First-principles data

[DFT-r2SCAN] Co6Al5Si in Cmmm: orbital-resolved DOS at EF for Co 3d (eV⁻¹ per Co atom) = 0.29, orbital-resolved DOS at EF for Al 3p (eV⁻¹ per Al atom) = 0.10, orbital-resolved DOS at EF for Si 3p (eV⁻¹ per Si atom) = 0.11